Simulation summary

| Compound | System | Method | Remark | Result |
|---|---|---|---|---|
| the reaction CH3CH(CH3)OH* → CH3C(CH3)OH* + H* on Mo(110) precovered with 2.7 CH2CHCH2 per nm² | 1.12 nm² cell | harmonic transition-state theory on RPBE//rev-vdW-DF2 | may be too fast, as any rise to the separated fragments isn't counted; the reactant is unbound in this method, so this means little | log10 of the forward rate constant in s⁻¹ (200 °C) -1.3; log10 of the forward rate constant in s⁻¹ (300 °C) 1.2; log10 of the forward rate constant in s⁻¹ (400 °C) 3.0 |
| reaction Ru(CH2CHCHCH2)(PhEt)* → Ru(CH2CHCCH2)(PhEt)* + H* on Ru(10-15) precovered with 5.9 NH per nm² | 1.69 nm² cell, PhEt: ethylbenzene | harmonic transition-state theory on optB88-vdW//rev-vdW-DF2 | the same calculation in rev-vdW-DF2 missed its lab check on clean surfaces' barriers; the layer rearranges into a higher form than its reference, and a lower one may exist; the search may have missed a lower arrangement of the layer; may be too fast, as any rise to the separated fragments isn't counted | log10 of the forward rate constant in s⁻¹ (200 °C) -3.4; log10 of the forward rate constant in s⁻¹ (300 °C) -0.4; log10 of the forward rate constant in s⁻¹ (400 °C) 1.7; log10 of the reaction probability per collision from the gas (300 °C, if the layer doesn't block it) 0.0 |
| decomposition of surface-bound CH3OH to surface-bound CH3O and H on Rh(111) with 3.0 coadsorbed PF3 per nm² | 1.01 nm² surface supercell | harmonic transition-state theory on optB88-vdW//rev-vdW-DF2 | the same calculation in rev-vdW-DF2 missed its lab check on clean surfaces' barriers | log10 of the forward rate constant in s⁻¹ (200 °C) 5.3; log10 of the forward rate constant in s⁻¹ (300 °C) 6.6; log10 of the forward rate constant in s⁻¹ (400 °C) 7.6; log10 of the backward rate constant in s⁻¹ (300 °C, per site at unit coverages) 5.8 |